Simulation summary

* CrWO6 in P21/c: r²SCAN+rVV10 total magnetic moment per atom 0.00 μB per atom
* CoHf2Te2 in C2/m, monoclinic: r²SCAN+rVV10 total magnetic moment per atom 0.00 μB per atom
* Na4Li3Ag2Mg3Te8 in P1, triclinic: r2SCAN meta-GGA total magnetic moment per atom 0.00 μB per atom
* Ag2HgGeSe2S2 in C2: r²SCAN+rVV10 total magnetic moment per atom 0.00 μB per atom
* K4CuCl5 in P2/c: r2SCAN meta-GGA total magnetic moment per atom 0.00 μB per atom
* KSr5Mn6O18 in Cmcm, orthorhombic: r2SCAN meta-GGA (remark: the magnetic order is undecided) total magnetic moment per atom 0.00 μB per atom
* HfVO4F in P4/n, tetragonal: r²SCAN+rVV10 total magnetic moment per atom 0.00 μB per atom
* Al2CS in P-3m1: r²SCAN+rVV10 total magnetic moment per atom 0.00 μB per atom
* Cu27Se16 in P2, monoclinic: r2SCAN meta-GGA total magnetic moment per atom 0.00 μB per atom
* gallium(II) sulfide in C2/m, monoclinic: rev-vdW-DF2 total magnetic moment per atom 0.00 μB per atom
* BeAuF7 in P3, trigonal: r²SCAN+rVV10 total magnetic moment per atom 0.00 μB per atom
* Mg4Zn2As3N9 in Cmc21, orthorhombic: HSE06 hybrid DFT total magnetic moment per atom 0.00 μB per atom
* Ag2HgSiTe2Se2 in C2, monoclinic: r²SCAN+rVV10 total magnetic moment per atom 0.00 μB per atom
* Pd3Te2Se6 in R-3, rhombohedral: r2SCAN meta-GGA total magnetic moment per atom 0.00 μB per atom
* Ta6W5Sn2 in P4/mmm: r2SCAN meta-GGA total magnetic moment per atom 0.00 μB per atom
* Mg2ZnTe3O12 in C2/m, monoclinic: HSE06 hybrid DFT total magnetic moment per atom 0.00 μB per atom
* Ni2Sc2O7 in Fd-3m: r2SCAN meta-GGA total magnetic moment per atom 0.00 μB per atom
* V24Si24SbAs22Te in P4mm: r2SCAN meta-GGA total magnetic moment per atom 0.00 μB per atom
* PbV2O7 in Pa-3, cubic: r2SCAN meta-GGA total magnetic moment per atom 0.00 μB per atom
* KScHf3N5 in R3m, rhombohedral: r2SCAN meta-GGA total magnetic moment per atom 0.00 μB per atom
* Ba2Al2GeO3 in R32, rhombohedral: r2SCAN meta-GGA total magnetic moment per atom 0.00 μB per atom
* MgZnSiO4 in I212121, orthorhombic: r2SCAN meta-GGA total magnetic moment per atom 0.00 μB per atom
* Ga8Se9 in P3m1, trigonal: r²SCAN+rVV10 total magnetic moment per atom 0.00 μB per atom
* gallium molybdate in R-3c, rhombohedral: r²SCAN+U total magnetic moment per atom 0.00 μB per atom